Simulation summary

one Sn atom on suspended single-layer 1H-MoTe<sub>2</sub> with two vertically aligned Te vacancies, one per face
functional: rev-vdW-DF2 on r²SCAN+rVV10 geometries
remark: the same calculation in r2SCAN+rVV10 missed its lab check
adsorption energy at the most stable site, relative to the isolated atom (positive = bound): 3.05 eV
saddle-point energy for permeation relative to the free atom: -2.43 eV
ΔE at the most stable site, relative to an adatom on the defect-free sheet: -1.87 eV
energy at the top of the pass-through path measured from the adatom state on the pristine monolayer: -1.25 eV

Mo solute at the Rh Σ5(210)[001] STGB (fcc), Rh-site substitution, solute areal density 1.24 nm⁻²
functional: PBEsol + Landauer transport
remark: the same calculation in r2SCAN missed its lab check on pure metals' clean boundaries; may not be converged
increase in resistance-area product over the clean boundary: 0.047 fΩ m²
resistance–area product (RA): 0.365 fΩ m²
mean electron reflectance: 46.1 %
G/A (Landauer): 1.263 ×10¹⁵ S/m²

non-crystalline Al<sub>2</sub>O<sub>3</sub>, reaction Al-O + CH3OH → Al-OCH3 + H-O of one molecule with one Al-O bond, at one 1.81 Å bond picked as typical, with the attacked Al bonded to 4 O, and the leaving O to 4 Al at angles of 105°, 106° and 109° to the bond, with the molecule beside it, before it reacts
functional: r²SCAN+rVV10
remark: a learned potential made the glass; other bonds change too
distance between the attacked Al and the leaving O: 1.87 Å
Al(attacked)–O(molecule) distance: 2.77 Å
O(molecule)–H(transferred) distance: 0.99 Å
distance d(O–H) between the leaving and transferred atoms: 4.43 Å

an isolated pair of neutral Ni and Tc atoms, lowest electronic state found, head-on collision, by centre-of-mass energy
functional: scalar-relativistic ωB97M-V
remark: not checked against measurements
minimum internuclear distance at a collision energy of 1 eV: 1.742 Å
minimum internuclear distance at a collision energy of 3 eV: 1.647 Å
minimum internuclear distance at a collision energy of 10 eV: 1.460 Å
minimum internuclear distance at a collision energy of 30 eV: 1.253 Å
minimum internuclear distance at a collision energy of 100 eV: 1.017 Å
minimum internuclear distance at a collision energy of 300 eV: 0.805 Å

wurtzite beryllia [P6<sub>3</sub>mc], vacancy–N complex (V<sub>O</sub>–N<sub>O</sub>), in the most stable geometry along its diffusion pathway
functional: r2SCAN meta-GGA
remark: a rival form or path lies close; not checked against measurements
relaxation volume ΔV<sub>rel</sub> of the +1 charge state, Fermi energy at the valence band edge: 6.7 Å3
relaxation volume in charge state +1 with the Fermi level at the conduction band minimum: 14.6 Å3

(2×1) Si(001) with H termination everywhere else, band of the Ge-Cl stretch of Cl bonded to Ge (one mode per cell) at the reacting site after the step SiH3Cl(g) → SiH3* + Cl* (at the two atoms of one dimer (bare Ge and bare Ge)), cell covering 2.4 square nanometres
functional: rev-vdW-DF2
remark: the product may have lower forms
ω<sub>harm</sub>: 356 cm⁻¹

AuCu3-type YPd<sub>3</sub>
functional: r²SCAN + Boltzmann transport with electron-phonon scattering
remark: this method missed its lab check on Hall coefficients for a constant mean free path
low-field ordinary Hall constant at 295 K (positive if hole-like): 1.71 ×10⁻¹⁰ m³/C
Hall mobility limited by electron-phonon scattering at T = 295 K: 25 cm2/V·s

gallium antimonide, H interstitial (H<sub>i</sub>), optimal growth conditions for doping, H at -0.71 eV on a chemical-potential scale where the pure element is 0
functional: r²SCAN+rVV10 with HSE06 band edges
remark: an unsure finite-size correction; not checked against measurements
energy of formation for net charge +1 with the electron chemical potential at the VBM: 1.69 eV
energy of formation for net charge 0 with the electron chemical potential at the VBM: 2.43 eV
energy of formation for net charge -1 with the electron chemical potential at the VBM: 2.53 eV
formation energy with the Fermi level at midgap: 2.09 eV

Li<sub>4</sub>RhH<sub>5</sub> [I4/mmm], r2SCAN lattice parameters and atomic positions
functional: HSE06 hybrid DFT
ballistic conductance per unit area across the (001) plane: 0.401 ×10¹⁵ S/m²
ballistic conductance per unit area across the (100) plane: 0.354 ×10¹⁵ S/m²
ballistic conductance per unit area across the (110) plane: 0.343 ×10¹⁵ S/m²
ballistic conductance per unit area across the (101) plane: 0.407 ×10¹⁵ S/m²
ballistic conductance per unit area across the (111) plane: 0.411 ×10¹⁵ S/m²

tungsten carbide [P-6m2], free-standing 1.85 nm thick (0001) film, conduction along [1-100] at 300 K, 13 layers of atoms, each face ending in tungsten
functional: RPBE on rescaled r²SCAN geometries
remark: not checked against measurements
Sharvin conductance per unit width with E<sub>F</sub> shifted by -0.2 eV: 9.92 G₀/nm
Sharvin conductance per unit width with E<sub>F</sub> shifted by -0.1 eV: 9.07 G₀/nm
Sharvin conductance per unit width with E<sub>F</sub> shifted by +0.1 eV: 7.45 G₀/nm
Sharvin conductance per unit width with E<sub>F</sub> shifted by +0.2 eV: 6.84 G₀/nm

tungsten [Im-3m], interstitial B at the 1/2⟨111⟩ screw dislocation, b = 1/2⟨111⟩, line direction ⟨111⟩, defect spacing of 8.2 Å along the line
functional: DFT (PBEsol)
remark: the same calculation in r2SCAN missed its lab check
segregation energy to the dislocation, sign chosen so that positive means attraction: 2.15 eV

C at the (11-24)[1-100] symmetric tilt grain boundary of hcp Ru, areal solute density 1/0.65 nm⁻²
functional: r2SCAN meta-GGA
remark: this method missed its lab check
minimum segregation energy over all sites, relative to an interstitial site in bulk Ru (negative if bound): -1.43 eV

gallium(III) arsenide, Ti interstitial (Ti<sub>i</sub>)
functional: DD-RSH-CAM
nearest-neighbour Ti–Ga distance, charge state +2: 2.66 Å
nearest-neighbour Ti–Ga distance, charge state +1: 2.61 Å

gaseous BiMe2, name: dimethylbismuth
functional: ωB97M-V without VV10//ωB97X-D3(BJ)
remark: not checked against measurements
isotropic static electronic polarizability: 11.6 Å3

[In(H<sub>2</sub>O)<sub>6</sub>]³⁺ + C<sub>3</sub>H<sub>3</sub>N<sub>2</sub>⁻ ⇌ [In(C<sub>3</sub>H<sub>4</sub>N<sub>2</sub>)(OH)(H<sub>2</sub>O)<sub>4</sub>]²⁺ + H<sub>2</sub>O in water, ligand, in any protonation state: pyrazole
functional: PBE0-D3(BJ)/SMD//B3LYP-D4 with 12 explicit outer waters
remark: the same calculation in ωB97M-V/SMD missed its lab check; the method's mean absolute error on like measurements is 2.2 log units; a structure keeps a stray imaginary mode
log10 of the stability constant at 25 °C: 12.9

methylated a-SiO<sub>2</sub> slab modeling SiOCH, bearing 2.8 Si-CH<sub>3</sub> groups and 1.4 OH groups per nm², inhibitor layer of trichloro(propyl)silane (bound by Si(nPr)Cl3 + H* → SiC3H7Cl2* + HCl), cell footprint 1.45 nm²
functional: ωB97M-V//r²SCAN+rVV10
remark: r2SCAN+rVV10 missed its lab check on layers' densities and losses; another form might fill its gaps; one patch of a glass that a learned potential made; the slab may have a lower form; this layer may not form
saturation uptake per unit area, until sites run out or further molecules gain over 0.6 eV less than the first: 0.7 molecules per nm²